crystal & space group & measured & functional & refractive index & optical birefringence \\
\hline
sodium metaborate & R$\bar{3}$c & - & r2SCAN, of the electrons alone, at long wavelengths & 1.358 & 0.118 \\
TlAlV$_{2}$O$_{8}$ & C2/m & - & r2SCAN, of the electrons alone, at long wavelengths & 2.068 & 0.064 \\
ordered Ba$_{0.75}$Ca$_{0.25}$F$_{2}$ & Pm$\bar{3}$m & - & r2SCAN, of the electrons alone, at long wavelengths & 1.506 & 0.000 \\
ordered LiBa$_{0.75}$Sr$_{0.25}$F$_{3}$ & Im$\bar{3}$m & - & r2SCAN, of the electrons alone, at long wavelengths & 1.570 & 0.000 \\
KLaS2 & R-3m & - & r2SCAN, of the electrons alone, at long wavelengths & 2.085 & 0.263 \\
BiAsTe$_{2}$S & P3m1 & - & r2SCAN, of the electrons alone, at long wavelengths & 4.723 & 1.803 \\
NaTaMoO6 & R3 & - & r2SCAN, of the electrons alone, at long wavelengths & 2.293 & 0.100 \\
InRbCs₂F₆ & No. 225 & - & r2SCAN, of the electrons alone, at long wavelengths & 1.470 & 0.000 \\
RbScSe2 & R-3m & - & r2SCAN, of the electrons alone, at long wavelengths & 2.394 & 0.388 \\
KBi2VO6 & R3 & - & r2SCAN, of the electrons alone, at long wavelengths & 2.472 & 0.535 \\
NaMgVO$_{4}$ & Cmcm & - & r2SCAN, of the electrons alone, at long wavelengths & 1.797 & 0.047 \\
LiBa(CO$_{3}$)F & P$\bar{6}$ & - & r2SCAN, of the electrons alone, at long wavelengths & 1.614 & 0.095 \\
disodium metasilicate & Cmc2$_{1}$ & refractive index 1.52 (at 589 nm) & r2SCAN, of the electrons alone, at long wavelengths & 1.526 & 0.014 \\
disodium tellurate & Pbam & - & PBEsol, of the electrons alone, at long wavelengths & 1.816 & 0.295 \\
RbBa$_{2}$Nb$_{3}$O$_{10}$ & P4/mmm & - & r2SCAN, of the electrons alone, at long wavelengths & 2.077 & 0.198 \\
MgTiO(PO$_{4}$)F & P2$_{1}$2$_{1}$2$_{1}$ & - & PBEsol, of the electrons alone, at long wavelengths & 1.976 & 0.180 \\
BeSnF$_{4}$ & P2$_{1}$ & - & r2SCAN, of the electrons alone, at long wavelengths & 1.586 & 0.051 \\
La$_{2}$MgSi$_{3}$O$_{10}$ & P$\bar{1}$ & - & r2SCAN, of the electrons alone, at long wavelengths & 1.852 & 0.080 \\
LuIn$_{2}$F$_{9}$ & C2/c & - & r2SCAN, of the electrons alone, at long wavelengths & 1.388 & 0.010 \\
CaZn(SeCN)$_{4}$ & I$\bar{4}$ & - & r2SCAN, of the electrons alone, at long wavelengths & 1.798 & 0.093 \\
zinc metavanadate & Pm & - & r2SCAN, of the electrons alone, at long wavelengths & 2.058 & 0.270 \\
SrMgZn$_{4}$P$_{4}$ & C2/m & - & PBEsol, of the electrons alone, at long wavelengths & 3.531 & 0.057 \\
CsLuTe2 & R-3m & - & r2SCAN, of the electrons alone, at long wavelengths & 2.425 & 0.267 \\
ThAg2P2 & P-3m1 & - & r2SCAN, of the electrons alone, at long wavelengths & 3.820 & 0.152 \\
Cs$_{2}$InF$_{5}$ & Cmmm & - & r2SCAN, of the electrons alone, at long wavelengths & 1.480 & 0.019 \\
Na4LiIO6 & C2/m & - & r2SCAN, of the electrons alone, at long wavelengths & 1.662 & 0.029 \\
ZrTi$_{2}$O$_{6}$ & Imma & - & r2SCAN, of the electrons alone, at long wavelengths & 2.430 & 0.204 \\
Na2CuP & Cmcm & - & r2SCAN, of the electrons alone & 2.957 & 1.098 \\
RbCdScTe3 & Cmcm & - & r2SCAN, of the electrons alone, at long wavelengths & 2.635 & 0.643 \\
Th$_{2}$(CN$_{2}$)N$_{2}$ & P6$_{3}$/mmc & - & r2SCAN, of the electrons alone, at long wavelengths & 2.360 & 0.245 \\
YScV2O8 & I-4m2 & - & r2SCAN, of the electrons alone, at long wavelengths & 2.076 & 0.202 \\
Cu$_{2}$CoRhO$_{4}$ & C2/m & - & PBEsol, of the electrons alone & 3.818 & 0.155 \\